Computed values

Formula & Space group & Case & Functional & Remark & Result \\
\hline
Sr2PbO4 & I4/mmm & - & SevenNet-l3i5 (machine-learned potential) & - & bulk modulus K 96 GPa \\
BaMnWO6 & P312 & - & HSE06 & - & maximum site-projected spin moment 2.765 μB \\
KAlSeS & C2 & - & r2SCAN & - & E_f -1.39 eV atom⁻¹ \\
MoPd3 & R-3m & - & r2SCAN & - & density of electronic states g(E) within roughly 0.2 eV on either side of the Fermi level 0.963 states/eV per atom; average v_F 4.132 10⁵ m/s \\
Ba4SbTe2Cl & I4/mmm & - & LDA & - & E_f -1.75 eV atom⁻¹ \\
Sn2GeC9 & P3m1 & - & HSE06 & - & calculated band gap 0.00 eV \\
SrCaHf2N4 & P4mm & +1.6% biaxial strain parallel to (001) & r2SCAN & - & average volume per atom 16.5 Å^3/atom \\
La2TlTe & Cmcm & - & HSE06 & - & min. optical phonon freq. at Γ (imag. as negative) 34.39 cm-1 \\
InSn & P4/mmm & +2% [100] uniaxial strain, lateral dimensions fixed & r2SCAN & - & min. optical phonon freq. at Γ (imag. as negative) -27.38 cm-1 \\
Ra2SO & Imm2 & - & HSE06 & - & E_f -2.09 eV atom⁻¹ \\
MgZnS2 & I-42d & - & r2SCAN & - & average volume per atom 21.0 Å^3/atom \\
AlIn3SbAs3 & Pm & - & PET-OMat-S (machine-learned potential) & - & average volume per atom 29.6 Å^3/atom \\
Ga2Se2Te & R-3m & +0.5% biaxial strain parallel to (0001) & rVV10 & - & min. optical phonon freq. at Γ (imag. as negative) -50.31 cm-1 \\
Cs2K2Mg4SbAs3 & I4mm & -0.75% biaxial strain parallel to (001) & PBEsol & - & calculated minimum direct band gap 1.069 eV \\
Cs4AuCuAs2 & C2/m & +1.5% uniaxial strain along [100] & HSE06 & - & calculated minimum direct band gap 1.678 eV \\
Sc6InYN8 & R3m & - & r2SCAN & - & crystal density 5.092 g/cm3; mean nearest-neighbour distance 2.273 Å; cell parameter a 3.237 Å; unit cell dimension c 63.13 Å; mean distance d_avg of the 6 nearest atoms from the Y site 2.370 Å \\
MgTiN2 & Pmmn & - & TASK & doubtful & conduction-band effective mass 0.45 m_e \\
RbScCdBr6 & P312 & - & HSE06+BSE & - & E_B of the lowest-lying direct exciton 1.385 eV; E_X (lowest bright state) 2.985 eV; real part of the complex refractive index at 589 nm with excitonic effects 2.014 \\
chalcopyrite CdSnAs2 & I-42d & -1% biaxial strain in the (100) plane & PET-OMat-S (machine-learned potential) & - & E_strain 0.973 meV/atom; average of the two in-plane principal stresses (tension taken as positive) -0.560 GPa \\
ZnTa2O6 & Imm2 & - & HSE06 & doubtful & conduction-band effective mass 0.79 m_e \\
Mg2CoAg & P4/mmm & in the Mg2PtAg lattice & SCAN+rVV10 & - & calculated band gap 0.00 eV \\
La4Cu3Zn & P4/mmm & pressure: 8 GPa & r2SCAN+SOC & - & density of electronic states g(E) within roughly 0.2 eV on either side of the Fermi level 0.893 states/eV per atom \\
Sr2AgAuCo2Si4 & C222 & - & SevenNet-l3i5 (machine-learned potential) & - & min. optical phonon freq. at Γ (imag. as negative) 45.79 cm-1 \\
Sn2GeSe3 & P3m1 & -0.8% biaxial strain parallel to (11-20) & MACE-MPA-0 (machine-learned potential) & doubtful & E_strain 0.883 meV/atom; average of the two in-plane principal stresses (tension taken as positive) -0.680 GPa \\
Al4Pb & I4/m & - & r2SCAN & - & density of electronic states g(E) within roughly 0.2 eV on either side of the Fermi level 0.422 states/eV per atom \\
Al2TeS4 & C2/m & - & HSE06+D3 & - & min. optical phonon freq. at Γ (imag. as negative) -33.94 cm-1 \\
Sn4Ge2Si3C3 & P1 & - & r2SCAN & - & crystal density 5.191 g/cm3; mean nearest-neighbour distance 2.203 Å; cell parameter a 6.567 Å; length of lattice vector b 6.579 Å; unit cell dimension c 6.684 Å; average Ge nearest-neighbor distance 2.068 Å \\
TaMoAs2 & Imm2 & - & PET-OMAD-S (machine-learned potential) & - & min. optical phonon freq. at Γ (imag. as negative) 122.9 cm-1 \\
Cr4IrRh3 & I4/mmm & - & LDA & - & density of electronic states g(E) within roughly 0.4 eV on either side of the Fermi level 1.072 states/eV per atom \\
NbAl & P21/m & - & HSEsol & - & calculated band gap 0.00 eV \\
CaNi3ZnAl & P2/m & uniaxial strain ε = -0.5% along [100] & r2SCAN & - & average volume per atom 14.7 Å^3/atom \\
Nb3Mo3Al2 & R32 & - & mBEEF & - & E_f -0.25 eV atom⁻¹ \\